Simulation summary

According to r2SCAN, NaPdH3 (Pm-3m) has an average interband ε₂ between 800 and 2500 nm of 4.6.

According to r2SCAN, Ti5MoGa2 (P-4m2) has an average atomic basin volume of titanium from Bader analysis of 12.7 Å^3, an average atomic basin volume of molybdenum from Bader analysis of 21.9 Å^3 and an average atomic basin volume of gallium from Bader analysis of 21.0 Å^3.